NbO4Y (space group P2/c) (-1% biaxial strain in the (010) plane) was studied in SevenNet-l3i5 (machine-learned potential), where its E_strain equals 2.327 meV per atom and its mean biaxial stress (tension positive) equals -2.993 GPa. Within non-SCC DFTB (tight binding), α-cristobalite O2Si (space group P41212) (-1% uniaxial strain along [001]) is found to have an E_strain of 0.157 meV per atom and a uniaxial stress (+ tensile, − compressive) of -0.369 GPa. O4TaW (space group P-421m) (+3% uniaxial strain along [100]) was studied in PET-OMat-S (machine-learned potential), where its E_strain equals 4.082 meV per atom and its uniaxial stress (+ tensile, − compressive) equals 3.399 GPa. FeO6Pb2Ta (space group Pmm2) (-1% biaxial strain in the (010) plane) was studied in PET-OMat-S (machine-learned potential) (remark: not the ground state), where its E_strain equals 1.962 meV per atom and its mean biaxial stress (tension positive) equals -2.468 GPa. Within PET-MAD-S 1.6 (machine-learned potential), calcite-type BInO3 (space group R-3c) (-1.5% biaxial strain in the (0001) plane) is found to have an E_strain of 4.758 meV per atom and a mean biaxial stress (tension positive) of -4.912 GPa. Within PET-OMAD-S (machine-learned potential), SnSi7C8 (space group R3m) (+3% biaxial strain in the (0001) plane) is found to have an E_strain of 29.76 meV per atom and a mean biaxial stress (tension positive) of 13.55 GPa. PbCl2 (space group Fm-3m) (-1.5% uniaxial strain along [110]) was studied in r²SCAN, where its E_strain equals 0.589 meV per atom and its uniaxial stress (+ tensile, − compressive) equals -0.405 GPa. Within MACE-MPA-0+D3(BJ) (machine-learned potential), O6Sb2Sn (space group R3) (+1.5% uniaxial strain along [11-20], other dimensions held) is found to have an E_strain of 0.659 meV per atom and a uniaxial stress (+ tensile, − compressive) of 0.935 GPa. AgLiNbZr (space group Pmm2) (+2% biaxial strain in the (100) plane) was studied in PBEsol+D3(BJ)-ATM (remark: doubtful), where its E_strain equals 8.144 meV per atom. CHfOSr (space group R3m) (-2.4% biaxial strain in the (0001) plane) was studied in PBE, where its E_strain equals 17.21 meV per atom and its mean biaxial stress (tension positive) equals -7.735 GPa. AgNi (space group R-3m) (+3% biaxial strain in the (11-20) plane) was studied in PBEsol (remark: doubtful: it includes the strain energy of another functional's geometry), where its E_strain equals 42.88 meV per atom. In2Ga2P3Sb (space group Amm2) (+3% shear strain between [001] and [010]) was studied in PET-OMat-S (machine-learned potential), where its E_strain equals 2.866 meV per atom and its shear stress τ equals 1.204 GPa. Within EAM (force field), Co2NiPdPt2 (space group C2/m) (-0.5% biaxial strain in the (001) plane) is found to have an E_strain of 0.535 meV per atom and a mean biaxial stress (tension positive) of -1.316 GPa. Within PBE, Co3NiSi8 (space group Pm-3m) (-3% biaxial strain in the (110) plane) is found to have an E_strain of 24.94 meV per atom and a mean biaxial stress (tension positive) of -11.00 GPa. Be2C2TaV (space group P-6m2) (+1.5% biaxial strain in the (10-10) plane) was studied in PET-OMat-S (machine-learned potential), where its E_strain equals 6.313 meV per atom and its mean biaxial stress (tension positive) equals 7.492 GPa. CNdRh3 (space group Pm-3m) (+1.5% biaxial strain in the (001) plane, other dimensions held) was studied in revPBE, where its E_strain equals 8.192 meV per atom and its mean biaxial stress (tension positive) equals 5.492 GPa. Within PET-OMAD-S+D3(BJ) (machine-learned potential), Ba3SnS5 (space group I4/mcm) (+3% biaxial strain in the (001) plane) is found to have an E_strain of 7.543 meV per atom and a mean biaxial stress (tension positive) of 1.464 GPa. Within PBE, orthorhombic LaO4Ta (+1.5% biaxial strain in the (001) plane) is found to have an E_strain of 3.987 meV per atom and a mean biaxial stress (tension positive) of 3.231 GPa. wurtzite AlAs (space group P63mc) (-3% biaxial strain in the (10-10) plane, other dimensions held) was studied in GFN1-xTB (tight binding), where its E_strain equals 20.10 meV per atom and its mean biaxial stress (tension positive) equals -5.054 GPa. Within SevenNet-0 (machine-learned potential), CrN3Ti2 (space group P-3m1) (+4.5% uniaxial strain along [0001], other dimensions held) is found to have an E_strain of 15.21 meV per atom and a uniaxial stress (+ tensile, − compressive) of 10.78 GPa. Within PBEsol, LaO3Y (space group P3m1) (+3% biaxial strain in the (0001) plane, other dimensions held) is found to have an E_strain of 27.12 meV per atom and a mean biaxial stress (tension positive) of 9.508 GPa. Within Stillinger-Weber (force field), HgS4Zn3 (space group P3m1) (-0.75% biaxial strain in the (0001) plane) is found to have an E_strain of 0.829 meV per atom and a mean biaxial stress (tension positive) of -0.813 GPa. BaBiSr (space group I4/mmm) (+2% biaxial strain in the (001) plane, other dimensions held) was studied in PBEsol, where its E_strain equals 3.862 meV per atom and its mean biaxial stress (tension positive) equals 0.740 GPa. zinc-blende GaSb (space group F-43m) (-1.6% uniaxial strain along [001]) was studied in LDA, where its E_strain equals 1.436 meV per atom and its uniaxial stress (+ tensile, − compressive) equals -0.974 GPa. Within PBEsol, CSi7Sn2 (space group P1) (+2.4% biaxial strain in the (001) plane) (remark: doubtful: it relaxed to a cell whose proportions differ from the given one's by over 8%) is found to have an E_strain of 11.59 meV per atom and a mean biaxial stress (tension positive) of 3.847 GPa. Within PET-OMat-S+D3(BJ) (machine-learned potential), BGaIn2P4 (space group Pm) (+3% shear strain between [010] and [001]) is found to have an E_strain of 1.755 meV per atom and a shear stress τ of 0.936 GPa. Within PBEsol, Sc4InN5 (space group I4/m) (+1% biaxial strain in the (001) plane) is found to have an E_strain of 2.778 meV per atom and a mean biaxial stress (tension positive) of 3.882 GPa. AuCuSn2 (space group P3m1) (-3.6% biaxial strain in the (0001) plane) was studied in r²SCAN (remark: doubtful), where its E_strain equals 30.43 meV per atom. C2CrTi (space group R-3m) (-2.4% uniaxial strain along [0001]) was studied in PET-OMat-S (machine-learned potential), where its E_strain equals 6.343 meV per atom and its uniaxial stress (+ tensile, − compressive) equals -8.837 GPa. MoS3SeW (space group P3m1) (-3.6% uniaxial strain along [0001]) was studied in PBE+D3(BJ), where its E_strain equals 6.252 meV per atom and its uniaxial stress (+ tensile, − compressive) equals -3.240 GPa. hexagonal diamond Si (space group P63/mmc) (-2.25% biaxial strain in the (0001) plane) was studied in modified Tersoff (force field), where its E_strain equals 14.90 meV per atom and its mean biaxial stress (tension positive) equals -5.455 GPa. Al2LaO6Sc (space group Imm2) (+1.5% uniaxial strain along [001]) was studied in PBE, where its E_strain equals 2.148 meV per atom and its uniaxial stress (+ tensile, − compressive) equals 4.543 GPa.